Simulation summary

InAl2GaAs2Sb2 in P1 was studied in DFT-r2SCAN, where its hole effective mass (harmonic mean over directions) equals 0.155 m₀.

Mg₂Cd₂Hg₂S₄TeSe in Cm (2 + 2 superlattice) was studied in DFT-PBEsol, where its hole effective mass (harmonic mean over directions) equals 0.252 m₀.

CsRbAg2Cd2Se4 in P-4m2 (1 + 1 superlattice) was studied in DFT-r2SCAN, where its hole effective mass (harmonic mean over directions) equals 1.104 m₀.

InAl₂GaAsPSb₂ in P1 (1 + 1 superlattice) was studied in DFT-r2SCAN, where its hole effective mass (harmonic mean over directions) equals 0.185 m₀.

Ga₄TeSeS₂ in P3m1 (1 + 1 superlattice) was studied in GLLB-SC, where its hole effective mass (harmonic mean over directions) equals 0.273 m₀.

Within SCAN, MgGa2Se4 in P-42m is found to have a hole effective mass (harmonic mean over directions) of 0.832 m₀.

In₃Ga₃P₄As₂ in C222 (1 + 1 superlattice) was studied in DFT-r2SCAN, where its hole effective mass (harmonic mean over directions) equals 0.167 m₀.

TiBrClI₂ in Cmmm (1 + 1 superlattice) was studied in r2SCAN+D3(BJ), where its hole effective mass (harmonic mean over directions) equals 0.958 m₀.

Within HLE17, La₄Se₃S₃ in Pm (1 + 1 superlattice) is found to have a hole effective mass (harmonic mean over directions) of 1.106 m₀ and a median optical excitation energy of 4.638 eV.

Within DFT-HSE06, InGaP₂ in Cmmm (1 + 1 superlattice) is found to have a hole effective mass (harmonic mean over directions) of 0.262 m₀.

Within DFT-PBEsol, NaLiSc₂S₄ in P3m1 (3 + 3 superlattice) is found to have a hole effective mass (harmonic mean over directions) of 0.493 m₀ and a median optical excitation energy of 4.894 eV.

Within DFT-PBEsol, NaSrSb in F4̄3m (remark: doubtful) is found to have a hole effective mass (harmonic mean over directions) of 3.435 m₀.

NbSe₂H in R3m was studied in SCAN+rVV10, where its hole effective mass (harmonic mean over directions) equals 1.043 m₀.

Sr₂Li₂BiSbTe₆ in Pm (1 + 1 superlattice) was studied in DFT-r2SCAN (remark: doubtful), where its hole effective mass (harmonic mean over directions) equals 0.662 m₀.

FrCsPtH2 in I4mm (3 + 3 superlattice) was studied in vdW-DF2 (remark: doubtful), where its hole effective mass (harmonic mean over directions) equals 3.058 m₀.

Within DFT-r2SCAN, wurtzite AlN in P6₃mc (remark: doubtful: two programs disagree under PBEsol) is found to have a hole effective mass (harmonic mean over directions) of 0.705 m₀.

Li₂Lu₂Pd₂SiGe in P3m1 (3 + 3 superlattice) was studied in TPSS, where its hole effective mass (harmonic mean over directions) equals 0.225 m₀.

MgGeAs2 in I-42d was studied in GLLB-SC, where its hole effective mass (harmonic mean over directions) equals 0.215 m₀.

Within DFT-PBEsol, K₆OS₂ in P3̄m1 is found to have a hole effective mass (harmonic mean over directions) of 1.567 m₀, an isotropic shear modulus μ (Hill approximation) of 13.52 GPa, a polycrystalline Young's modulus (Hill) of 33.78 GPa, a C11 of 38.67 GPa, a C12 of 9.15 GPa and a C13 of 17.06 GPa.

Within DFT-r2SCAN, AuAlS₂ in P3m1 is found to have a hole effective mass (harmonic mean over directions) of 0.571 m₀.

Within DFT-r2SCAN, chalcopyrite ZnSiP₂ is found to have a hole effective mass (harmonic mean over directions) of 0.296 m₀. In experiments on ZnSiP2 (I-42d), the hole mass is 0.4 m_e (300 K, Hall effect).

BaSrCa4SeTe5 in Cm (1 + 1 superlattice) was studied in DFT-r2SCAN, where its hole effective mass (harmonic mean over directions) equals 0.390 m₀.

Within DFT (LDA), NaAlTe₂ in P3̄m1 is found to have a hole effective mass (harmonic mean over directions) of 0.368 m₀.

Within DFT-r2SCAN, MgCdAt₄ in I4̄ (1 + 1 superlattice) is found to have a hole effective mass (harmonic mean over directions) of 0.668 m₀.

Within DFT-PBEsol, CaIrO3-type MgSiO₃ (remark: doubtful) is found to have a hole effective mass (harmonic mean over directions) of 1.099 m₀.

Sc₃InSe₃S₃ in R3 (2 + 2 superlattice) was studied in DFT-r2SCAN, where its hole effective mass (harmonic mean over directions) equals 0.558 m₀.

Within DFT-PBEsol, BaLiAs in Cmcm is found to have a hole effective mass (harmonic mean over directions) of 0.310 m₀.

SrAgBiSe₃ in P2₁/m was studied in DFT (LDA) (remark: doubtful), where its hole effective mass (harmonic mean over directions) equals 1.134 m₀.

Within DFT-PBEsol, Ag₂ScAlO₄ in P2/m (3 + 3 superlattice) is found to have a hole effective mass (harmonic mean over directions) of 1.408 m₀.

Within DFT-r2SCAN, HgGeSe in Pmmn (remark: doubtful: it relaxed to a cell whose proportions differ from the given one's by over 8%) is found to have a hole effective mass (harmonic mean over directions) of 0.308 m₀.

CaBiSbO₄ in C2/m (2 + 2 superlattice) was studied in DFT-r2SCAN (remark: doubtful), where its hole effective mass (harmonic mean over directions) equals 2.845 m₀.

Within TASK, Ba₂MoWO₈ in I4̄ (1 + 1 superlattice) (remark: doubtful) is found to have a hole effective mass (harmonic mean over directions) of 3.446 m₀.